Computed values

crystal	case	functional	remark	result
Gd-doped, O-deficient anatase TiO2 (2 Gd_Ti + 1 V_O in 8 f.u.)	most favorable arrangement found, P1 symmetry, no external stress	r²SCAN+rVV10	not checked against measurements; the anatase cell is probably only metastable; the anatase cell is partly reconstructed; 4f levels left out	share of O in the valence band edge 0.91; share of Gd in the valence band edge 0.05; share of Ti in the conduction band edge 0.93; share of O in the conduction band edge 0.07
amorphous In-Ga oxide (In:Ga = 1:5)	Ga atom (bonded to 4 O; 3.43 Å from the defect) at an O vacancy (charge 0; the missing O was bonded to 3 Ga; nearest metals Ga at 1.5 Å, Ga at 1.6 Å, Ga at 2.3 Å, In at 3.1 Å and Ga at 3.4 Å)	r2SCAN	not checked against measurements; a learned potential made the glass; with the core hole its sign may differ	initial-state Ga 1s binding-energy shift (relative to its element's mean in the defect-free film) 0.03 eV; initial-state Ga 1s binding-energy shift (relative to the same atom without the defect) -0.10 eV
amorphous SiO2 surface at a coverage of 4.1 OH per nm²	Co atom (in a molecule with no bond to the surface; bonded to 7 C) of intact adsorbed CoCp(CO)2, coverage 0.69 × 10¹⁴ cm⁻²	HSE06 ΔSCF on r²SCAN+rVV10 geometries	its lab check passed, but had no case like this; one small patch, and a learned potential made the glass; the surface is metastable, as it has a lower form; its calibration, in a metal, may not carry over; less sure for a transition metal in a compound	core-level Co 2p3/2 binding energy (from the vacuum level of the adsorbate-free surface, calibrated to one measured line) 786.29 eV
oxygen vacancy (V_O) in amorphous indium gallium zinc oxide with In:Ga:Zn = 1:3:6	154-atom model no. 7	HSE06 (relaxed in HSE06)	a learned potential made the glass; not checked against measurements	long-range migration barrier from the deepest site (charge +2) 1.87 eV